Simulation summary

crystal; case; method; remark; result
Zn-Ti co-doped wurtzite GaN with 8.33% Zn and 8.33% Ti on the cation sites; (0001) thin film under 0% biaxial strain, one quasirandom Ga₄₀Zn₄Ti₄N₄₈ supercell, monodomain state; DFT (PBEsol); not checked against measurements; "e33 piezoelectric coefficient 0.87 C m⁻²; e31 piezoelectric coefficient -0.42 C m⁻²; e15 piezoelectric coefficient -0.24 C m⁻²; substrate-clamped piezoelectric coefficient (e31,f) -0.68 C m⁻²"
cation–anion codoped Pca2₁ HfO₂ (V on 6.25% of cation sites, N on 3.12% of anion sites); stress-free, one Hf₃₀V₂O₆₂N₂ SQS, monodomain, 1 = long axis, 3 = polarization direction with fluorite as the nonpolar reference; DFT-LDA; not checked against measurements; "e33 piezoelectric coefficient -1.92 C m⁻²; e31 piezoelectric coefficient -2.36 C m⁻²; e32 piezoelectric coefficient -1.93 C m⁻²; e15 piezoelectric coefficient -0.44 C m⁻²; e24 piezoelectric coefficient 0.66 C m⁻²"
Mg-Ge co-doped wurtzite GaN with 8.33% Mg and 8.33% Ge on the cation sites; σ = 0, monodomain, single SQS configuration, Ga₄₀Mg₄Ge₄N₄₈; DFT (r2SCAN); not checked against measurements; "e33 piezoelectric coefficient 0.75 C m⁻²; e31 piezoelectric coefficient -0.41 C m⁻²; e15 piezoelectric coefficient -0.29 C m⁻²; substrate-clamped piezoelectric coefficient (e31,f) -0.60 C m⁻²"
wurtzite GaN with B on 6.25% of the cation sites; stress-free, one quasi-random Ga45B3N48 cell, single domain; DFT (r2SCAN); not checked against measurements; "e33 piezoelectric coefficient 0.62 C m⁻²; e31 piezoelectric coefficient -0.37 C m⁻²; e15 piezoelectric coefficient -0.24 C m⁻²; substrate-clamped piezoelectric coefficient (e31,f) -0.52 C m⁻²"